First-principles data

CdTe3Zn2 (Cmc21); DFT (PBEsol); ΔE_f: -0.39 eV per atom
AuBa3SrZn (Pmm2); DFT (r2SCAN); ΔE_f: -0.27 eV per atom
K4ZnBiSb (R3m); DFT (PBEsol); ΔE_f: -0.37 eV per atom
ordered Sn0.1Si0.9 (R3m); DFT (LDA) (remark: doubtful: it includes the strain energy of another functional's geometry); ΔE_f: 0.07 eV per atom
TiTaCu2 (P-6m2); DFT (PBEsol); ΔE_f: 0.19 eV per atom
Br2HY (P63/mmc); PET-OMAD-S+D3(BJ) (machine-learned potential); ΔE_f: -1.82 eV per atom
Sr3SnSe4 (Cmmm); optB88-vdW; ΔE_f: -1.90 eV per atom
B8BaCaNb2 (Immm); r²SCAN+SOC; ΔE_f: -0.42 eV per atom
Si2Y3 (R-3m); r²SCAN+rVV10; ΔE_f: -0.45 eV per atom
Au3NaSnTe4 (P-43m); AM05+SOC (remark: doubtful: it includes the strain energy of another functional's geometry); ΔE_f: 0.01 eV per atom
SrAlPd2Ga (I-4m2); DFT (PBEsol); ΔE_f: -0.68 eV per atom
F2H4K3Na3 (Cm); hybrid DFT (HSE06) (remark: doubtful: it includes the strain energy of another functional's geometry); ΔE_f: -1.03 eV per atom
Pd2VZn (Fmmm); DFT (r2SCAN); ΔE_f: -0.38 eV per atom
AsIn4PSb2 (Amm2); WC (remark: doubtful: it includes the strain energy of another functional's geometry); ΔE_f: -0.10 eV per atom
Br3K (P-1); hybrid DFT (HSE06); ΔE_f: -1.01 eV per atom
SnPb3STe3 (Pmm2); N12; ΔE_f: -0.31 eV per atom
SrYAu2Ga2 (P-3m1); BEEF-vdW; ΔE_f: -0.72 eV per atom
Al2GeMgN4 (I-42m); MS2 (remark: doubtful: it includes the strain energy of another functional's geometry); ΔE_f: -1.02 eV per atom
ordered HgSe0.75Te0.25 (R-3m); DFT (PBEsol); ΔE_f: -0.10 eV per atom
CuIr2Zn (P4mm); PET-MAD-S 1.6 (machine-learned potential); ΔE_f: -0.04 eV per atom
CuRh2RuZr8 (I4/mmm); DFT (r2SCAN); ΔE_f: -0.44 eV per atom
As4Mg2Sr3 (C2/m); DFT (r2SCAN); ΔE_f: -1.18 eV per atom
O4SrY2 (Fd-3m); DFT (r2SCAN); ΔE_f: -3.61 eV per atom
Ag2InY3 (P4/mmm); optB88-vdW (remark: doubtful: it includes the strain energy of another functional's geometry); ΔE_f: -0.44 eV per atom